Formula & Space group & System & Theory & Remark & Result \\
\hline
MgSc2TaN4 & P2/m & W substituting for Ta, 1 in 4 & r²SCAN & - & ΔE$_{sub}$ 2.2 eV \\
NiAlP & F$\bar{4}$3m & (110) slab, thickness t = 11.5 Å & PBEsol+DMFT & - & largest persistent d-electron local moment in the paramagnet 0.023 Bohr magnetons; maximum equal-time d-shell moment 0.954 Bohr magnetons; quasi-particle mass in units of the bare band mass 1.087 \\
Zr$_{4}$Ru$_{7}$Si$_{6}$ & Im$\bar{3}$m & neutral antisite Si on the Ru sublattice (12-fold site), 34-atom cell, μ$_{i}$ = μ$_{i}$(pure element) & GGA-PBEsol & - & ΔE$_{f}$ -0.8 eV \\
TaWC2 & P-6m2 & (11-20) surface, 4.4 Å film & r²SCAN & - & DOS within ~0.2 eV of E$_{F}$ 0.530 states/eV per atom \\
Ta$_{2}$NbWC$_{4}$ & P4mm & (110) slab, thickness t = 4.4 Å & GGA-PBEsol & - & γ$_{surf}$ 1.8 J/m2 \\
SrMgRh$_{4}$ & F$\bar{4}$3m & neutral Sr-site vacancy, 24 atoms/cell & r²SCAN+D3(BJ)-ATM & - & DOS within ~0.4 eV of E$_{F}$ 1.018 states/eV per atom \\
MoRu & C2 & (100) slab, thickness t = 14.0 Å & r²SCAN & - & work function φ 4.2 eV \\
NaAu3ZrTe4 & P-43m & neutral Zr-on-Na antisite, 36-atom cell & AM05 & doubtful: the moment doesn't fit the electron count, so bands are partly filled on this k-mesh & net spin magnetisation per cell 1.247 Bohr magnetons; highest spin magnetic moment among all atomic sites 0.575 Bohr magnetons \\